DFT-r2SCAN run on Pd2US4 in I41/a finished: effective density of valence states at 300 K = 8.5e+20 per cm³, distance to the next valence band of its spin = 0.00 eV, distance to the valence top of the other spin = 0.46 eV
r2SCAN+rVV10 run on Al2AmBr8 in P2/c finished: effective density of valence states at 300 K = 1.9e+21 per cm³, distance to the next valence band of its spin = 0.00 eV
r2SCAN+U run on CaAgCrF6 in P-31c finished: effective density of valence states at 300 K = 8.4e+20 per cm³, distance to the next valence band of its spin = 0.00 eV, distance to the valence top of the other spin = 0.15 eV
DFT-r2SCAN run on Cu3Mo2O8(OH)2 in P21/c finished: effective density of valence states at 300 K = 6.8e+20 per cm³, distance to the next valence band of its spin = 0.00 eV, distance to the valence top of the other spin = 0.00 eV
r2SCAN+rVV10 run on Rb2Ce2HfS6 in C2/m finished: effective density of valence states at 300 K = 1.1e+21 per cm³, distance to the next valence band of its spin = 0.00 eV, distance to the valence top of the other spin = 2.01 eV
r2SCAN+U run on LiSrWF8 in I-4 finished: effective density of valence states at 300 K = 1.4e+21 per cm³, distance to the next valence band of its spin = 2.37 eV, distance to the valence top of the other spin = 2.46 eV
DFT-r2SCAN run on EuCuScSeS2 in Cmcm finished: effective density of valence states at 300 K = 1.2e+21 per cm³, distance to the next valence band of its spin = 0.00 eV, distance to the valence top of the other spin = 0.94 eV
r2SCAN+U run on BaMoF6 in P-1 finished: effective density of valence states at 300 K = 1.8e+21 per cm³, distance to the next valence band of its spin = 0.00 eV, distance to the valence top of the other spin = 2.62 eV
r2SCAN+U run on Y2MnPdO6 in P21/c finished: effective density of valence states at 300 K = 3.4e+19 per cm³, distance to the next valence band of its spin = 0.00 eV, distance to the valence top of the other spin = 1.17 eV
r2SCAN+rVV10 run on C16H20Br6N6O2Re in P-1 finished: effective density of valence states at 300 K = 8.4e+20 per cm³, distance to the next valence band of its spin = 0.00 eV, distance to the valence top of the other spin = 0.60 eV
DFT-r2SCAN run on Eu2BN2I in R-3m finished: effective density of valence states at 300 K = 2e+21 per cm³, distance to the next valence band of its spin = 0.00 eV, distance to the valence top of the other spin = 2.85 eV
r2SCAN+rVV10 run on Rb3LiPa3S8 in R-3m finished: effective density of valence states at 300 K = 6.5e+20 per cm³, distance to the next valence band of its spin = 0.00 eV, distance to the valence top of the other spin = 1.96 eV
r2SCAN+U run on TlMo(AsO4)2 in P-1 finished: effective density of valence states at 300 K = 4.2e+20 per cm³, distance to the next valence band of its spin = 0.34 eV, distance to the valence top of the other spin = 0.41 eV
r2SCAN+rVV10 run on Rb3AcNp2S6 in C2/m finished: effective density of valence states at 300 K = 7.1e+19 per cm³, distance to the next valence band of its spin = 0.00 eV, distance to the valence top of the other spin = 2.12 eV
r2SCAN+rVV10 run on osmium(VII) oxide pentafluoride in Pnma finished: effective density of valence states at 300 K = 2.6e+21 per cm³, distance to the next valence band of its spin = 0.00 eV, distance to the valence top of the other spin = 2.04 eV
r2SCAN+U run on Fr2LiCoF6 in C2/m finished: effective density of valence states at 300 K = 2.8e+20 per cm³, distance to the next valence band of its spin = 0.15 eV, distance to the valence top of the other spin = 0.07 eV
r2SCAN+U run on LaNiPoO6 in C2 finished: effective density of valence states at 300 K = 1.7e+20 per cm³, distance to the next valence band of its spin = 0.69 eV, distance to the valence top of the other spin = 0.61 eV
r2SCAN+U run on MnGe2F6 in C2/c finished: effective density of valence states at 300 K = 3.1e+20 per cm³, distance to the next valence band of its spin = 0.00 eV, distance to the valence top of the other spin = 0.58 eV
r2SCAN+rVV10 run on NaPbMgCl6 in P-31c finished: effective density of valence states at 300 K = 9.9e+20 per cm³, distance to the next valence band of its spin = 0.00 eV, distance to the valence top of the other spin = 1.00 eV
DFT-r2SCAN run on Sr2EuCu2NbO8 in I4/mcm finished: effective density of valence states at 300 K = 1.7e+20 per cm³, distance to the next valence band of its spin = 0.00 eV, distance to the valence top of the other spin = 0.01 eV
r2SCAN+U+rVV10 run on C12H16I3KMnO15 in P1 finished: effective density of valence states at 300 K = 2e+20 per cm³, distance to the next valence band of its spin = 0.38 eV, distance to the valence top of the other spin = 0.00 eV
r2SCAN+U run on Mn5Nb(PO4)6 in P1 finished: effective density of valence states at 300 K = 8.1e+19 per cm³, distance to the next valence band of its spin = 0.33 eV, distance to the valence top of the other spin = 0.12 eV
DFT-r2SCAN run on BaAg4Cu3F12 in Im-3 finished: effective density of valence states at 300 K = 2.2e+20 per cm³, distance to the next valence band of its spin = 0.00 eV, distance to the valence top of the other spin = 0.09 eV
r2SCAN+rVV10 run on C38H30CuN4O4 in P-1 finished: effective density of valence states at 300 K = 6.9e+20 per cm³, distance to the next valence band of its spin = 0.26 eV, distance to the valence top of the other spin = 0.21 eV
r2SCAN+U run on Na3CoGa3O8 in R-3m finished: effective density of valence states at 300 K = 3.1e+20 per cm³, distance to the next valence band of its spin = 0.00 eV, distance to the valence top of the other spin = 0.15 eV
r2SCAN+U run on CuUF6 in P-1 finished: effective density of valence states at 300 K = 4.3e+20 per cm³, distance to the next valence band of its spin = 0.48 eV, distance to the valence top of the other spin = 1.67 eV
r2SCAN+U run on Ca2MoF8 in C2/m finished: effective density of valence states at 300 K = 2.8e+20 per cm³, distance to the next valence band of its spin = 0.19 eV, distance to the valence top of the other spin = 1.54 eV
r2SCAN+U run on Ni2Fe3P6TeO24 in R3 finished: effective density of valence states at 300 K = 3.7e+20 per cm³, distance to the next valence band of its spin = 0.63 eV, distance to the valence top of the other spin = 0.74 eV
r2SCAN+U run on Sr2UPuO6 in P21/c finished: effective density of valence states at 300 K = 5.7e+20 per cm³, distance to the next valence band of its spin = 0.00 eV
r2SCAN+U+rVV10 run on Cs3KCr2Br9 in P-3m1 finished: effective density of valence states at 300 K = 4.6e+19 per cm³, distance to the next valence band of its spin = 1.25 eV, distance to the valence top of the other spin = 1.33 eV
r2SCAN+U run on TbBiNi2O6 in R3 finished: effective density of valence states at 300 K = 7.8e+20 per cm³, distance to the next valence band of its spin = 0.09 eV, distance to the valence top of the other spin = 0.08 eV
r2SCAN+U+rVV10 run on NaIn3Cr2Cl9 in C2/m finished: effective density of valence states at 300 K = 3.1e+19 per cm³, distance to the next valence band of its spin = 1.11 eV, distance to the valence top of the other spin = 1.24 eV